Compound  Symmetry  Method  Result
CuAlGeSiAs4  I-4  r²SCAN  cohesive energy 3.66 eV/atom
Lu2Sc2SiBiTe2  Cmmm  r²SCAN  cohesive energy 4.63 eV/atom; states at Fermi level 0.347 per eV per atom
Li5Ta3O10 (lithium tantalum oxide)  P-1  r²SCAN  cohesive energy 6.13 eV/atom